Computed values

At the PBEsol level, Mg2Pd3Au3 (space group Pmm2) (1 + 1 superlattice) shows a density of states within about 0.4 eV of the Fermi energy of 0.365 states/eV per atom.

According to WC, tetragonal AlInZrTa (space group P4mm, tetragonal) has a density of states within about 0.4 eV of the Fermi energy of 0.536 states/eV per atom.

According to PBEsol, cubic RhCoCr₄ (space group F-43m, cubic) (SL with (m, n) = (1, 1)) has a density of states within about 0.4 eV of the Fermi energy of 0.994 states/eV per atom.

At the optB88-vdW level, monoclinic Pd₂Ti₂SiGe (space group P2₁/m, monoclinic) (SL with (m, n) = (2, 2)) (remark: doubtful: the average over energy may be far from the value at the Fermi level itself, and can even change the other way) shows a density of states within about 0.4 eV of the Fermi energy of 0.481 states/eV per atom.

According to r2SCAN, Nb4Se3S3 (space group Pm) (1 + 1 superlattice) (remark: doubtful: the cell's symmetry or starting geometry may have kept it from a lower structure) has a density of states within about 0.4 eV of the Fermi energy of 0.462 states/eV per atom.

According to PBEsol, TaWCo8Cu2 (space group P-4m2) (2 + 2 superlattice) has a density of states within about 0.4 eV of the Fermi energy of 1.363 states/eV per atom, a degree of spin polarisation around EF of -6.07 % and a maximum atom-resolved spin moment of 0.413 μB.

According to HSE06, cubic Ni₄ZrMg (space group F-43m, cubic) has a density of states within about 0.4 eV of the Fermi energy of 0.439 states/eV per atom.

At the PBEsol level, tetragonal YLiMg₂ (space group P4/mmm, tetragonal) (SL with (m, n) = (3, 3)) shows a density of states within about 0.4 eV of the Fermi energy of 0.750 states/eV per atom.